First-principles data

When Mg₂TiCo₅B₂ (P4/mbm) is calculated with r2SCAN, the partial DOS of Ti 3d states at E_F per eV and Ti atom is 0.32, the partial DOS of Co 3d states at E_F per eV and Co atom is 0.41 and the partial DOS of B 2p states at E_F per eV and B atom is 0.15.

We ran r2SCAN on Ca2In3Ga2 (C2/m) and found that its interband imaginary permittivity ε″ at 0.5 eV is 44, its interband imaginary permittivity ε″ at 0.75 eV is 46, its interband imaginary permittivity ε″ at 1 eV is 41, its interband imaginary permittivity ε″ at 1.25 eV is 39, its interband imaginary permittivity ε″ at 1.5 eV is 33 and its interband imaginary permittivity ε″ at 2 eV is 25.

When NbRhB3 (Cmcm) is calculated with r2SCAN, the volume is 9.4 Å³ per atom.

When C₆H₄CsNO₃ (P2₁/c) is calculated with r²SCAN+rVV10, the bulk modulus B_0 is 20 GPa.